Simulation summary

When Hf2Zr2CN3 in Pmm2 is calculated with LAK, the density of states within about 0.2 eV of the Fermi energy is 0.293 states/eV per atom. We ran r2SCAN+SOC on MgSc2Hf in P4/mmm and found that its density of states within about 0.2 eV of the Fermi energy is 0.872 states/eV per atom and its avg. Fermi velocity vF is 2.422 10⁵ m/s. We ran GGA-PBEsol on W2IrPt in I4/mmm and found that its density of states within about 0.2 eV of the Fermi energy is 0.594 states/eV per atom, its avg. Fermi velocity vF is 5.169 10⁵ m/s, its G_VRH is 195.6 GPa, its E_Hill is 494.0 GPa, its stiffness matrix element C11 is 502.5 GPa and its stiffness matrix element C12 is 315.5 GPa. When TiAlN2 in I41/amd is calculated with r2SCAN+rVV10, the density of states within about 0.2 eV of the Fermi energy is 0.269 states/eV per atom. When LiHg2TlSe2O2 in C2 is calculated with LDA, the density of states within about 0.2 eV of the Fermi energy is 0.086 states/eV per atom. When WGe in P213 is calculated with r²SCAN, the density of states within about 0.2 eV of the Fermi energy is 0.579 states/eV per atom. When Mg4LaY in F-43m (-4.5% biaxial strain in (110), no Poisson relaxation) is calculated with MS-PBEl, the density of states within about 0.2 eV of the Fermi energy is 0.919 states/eV per atom, the elastic strain energy is 35.00 meV/atom and the mean in-plane normal stress in the tension-positive convention is -4.932 GPa. We ran LDA on RhPtAl2 in P4/mmm and found that its density of states within about 0.2 eV of the Fermi energy is 0.263 states/eV per atom and its avg. Fermi velocity vF is 8.565 10⁵ m/s.